Simulation summary

Task: estimate the r2SCAN meta-GGA result for monoclinic Na2Yb(CO3)2F (#15).
Answer: site-projected magnetic moment of Yb 0.92 μ_B

Task: estimate the r2SCAN meta-GGA result for monoclinic Li3Mn2NpS6 (#12).
Answer: site-projected magnetic moment of Mn 4.11 μ_B and site-projected magnetic moment of Np 2.98 μ_B

Q: What does r2SCAN+rVV10 give for monoclinic Na2UHf2Te6 (#12)?
A: The site-projected magnetic moment of U is 2.62 μ_B and the site-projected magnetic moment of Hf is 0.19 μ_B.

Q: What does r2SCAN+U give for monoclinic La3VO5(OH)3 (#11)?
A: The site-projected magnetic moment of V is 0.72 μ_B.

Q: What does r2SCAN+U give for cubic La2Mn2O7 (#227)?
A: The site-projected magnetic moment of Mn is 2.80 μ_B.

Task: estimate the r2SCAN meta-GGA result for orthorhombic TaNiRuRh (#47).
Answer: site-projected magnetic moment of Ni 0.10 μ_B, site-projected magnetic moment of Ru 0.05 μ_B and site-projected magnetic moment of Rh 0.06 μ_B

Task: estimate the r2SCAN meta-GGA result for Ce2Ti2O5Se2 (I4/mmm).
Answer: site-projected magnetic moment of Ce 0.81 μ_B and site-projected magnetic moment of Ti 0.04 μ_B

Task: estimate the r2SCAN+U result for tetragonal CaTaWO6 (#102).
Answer: site-projected magnetic moment of Ta 0.03 μ_B and site-projected magnetic moment of W 0.43 μ_B

Q: What does r2SCAN meta-GGA give for monoclinic Li3Ce2PuS6 (#12)?
A: The site-projected magnetic moment of Ce is 1.00 μ_B and the site-projected magnetic moment of Pu is 4.71 μ_B.

Q: What does r2SCAN meta-GGA give for Co2Rh2Pt (C2/m)?
A: The site-projected magnetic moment of Co is 2.22 μ_B, the site-projected magnetic moment of Rh is 0.81 μ_B and the site-projected magnetic moment of Pt is 0.36 μ_B.

Task: estimate the r2SCAN+rVV10 result for cubic Pa6NCl15 (#229).
Answer: site-projected magnetic moment of Pa 0.54 μ_B

Q: What does r2SCAN meta-GGA give for KCuScF6 (C2)?
A: The site-projected magnetic moment of Cu is 0.78 μ_B.

Task: estimate the r2SCAN meta-GGA result for rhombohedral CaNi2Pd (#166).
Answer: site-projected magnetic moment of Ni 0.57 μ_B

Q: What does r2SCAN meta-GGA give for cubic TiW (#227)?
A: The site-projected magnetic moment of Ti is 0.66 μ_B.

Task: estimate the r2SCAN+U result for monoclinic RbCe2Cl6 (#15).
Answer: site-projected magnetic moment of Ce 1.34 μ_B

Task: estimate the r2SCAN+U+rVV10 result for triclinic K2InTiCl6 (#2).
Answer: site-projected magnetic moment of Ti 0.83 μ_B

Q: What does r2SCAN meta-GGA give for SrMg2MnN4 (Pmn21)?
A: The site-projected magnetic moment of Mn is 0.88 μ_B.

Task: estimate the r2SCAN meta-GGA result for tetragonal CrCo4Ni (#123).
Answer: site-projected magnetic moment of Cr -0.09 μ_B and site-projected magnetic moment of Ni 0.77 μ_B

Task: estimate the r2SCAN meta-GGA result for tetragonal V4Mn5Ru (#123).
Answer: site-projected magnetic moment of Ru -0.23 μ_B

Task: estimate the r2SCAN+U+rVV10 result for monoclinic CsK2CrCl8 (#10).
Answer: site-projected magnetic moment of Cr 2.52 μ_B

Q: What does r2SCAN+rVV10 give for hexagonal Gd5Sb3 (#193)?
A: The site-projected magnetic moment of Sb is -0.14 μ_B.

Q: What does r2SCAN meta-GGA give for ScRuRhSb (F-43m)?
A: The site-projected magnetic moment of Sc is -0.05 μ_B, the site-projected magnetic moment of Ru is 0.61 μ_B, the site-projected magnetic moment of Rh is 0.46 μ_B and the site-projected magnetic moment of Sb is 0.03 μ_B.

Task: estimate the r2SCAN+U result for monoclinic RbLiCu2(SO4)2(OH)·H2O (#8).
Answer: site-projected magnetic moment of Cu 0.38 μ_B

Q: What does r2SCAN+U give for Na2NiPuO6 (P21/c)?
A: The site-projected magnetic moment of Ni is 1.04 μ_B and the site-projected magnetic moment of Pu is 1.33 μ_B.

Task: estimate the r2SCAN+U result for cubic Cu3Co4O12 (#204).
Answer: site-projected magnetic moment of Co 0.22 μ_B and site-projected magnetic moment of O 0.16 μ_B

Task: estimate the r2SCAN meta-GGA result for cubic Ba2ZnTcO6 (#225).
Answer: site-projected magnetic moment of Tc 0.59 μ_B

Q: What does r2SCAN meta-GGA give for cubic Co4RhPd (#216)?
A: The site-projected magnetic moment of Co is 2.09 μ_B, the site-projected magnetic moment of Rh is 0.93 μ_B and the site-projected magnetic moment of Pd is 0.30 μ_B.

Q: What does r2SCAN+rVV10 give for rhombohedral Na3Pu3SnSe8 (#166)?
A: The site-projected magnetic moment of Pu is 4.76 μ_B and the site-projected magnetic moment of Sn is 0.04 μ_B.

Q: What does r2SCAN+U give for monoclinic Cs4NpBr7 (#12)?
A: The site-projected magnetic moment of Np is 3.76 μ_B.

Task: estimate the r2SCAN+U result for tetragonal Mg2VF6 (#136).
Answer: site-projected magnetic moment of V 2.28 μ_B

Task: estimate the r2SCAN+U result for orthorhombic Tl3TiF6 (#71).
Answer: site-projected magnetic moment of Ti 0.72 μ_B

Task: estimate the r2SCAN meta-GGA result for monoclinic Tl3Cr2HfSe6 (#12).
Answer: site-projected magnetic moment of Cr 3.13 μ_B and site-projected magnetic moment of Hf 0.04 μ_B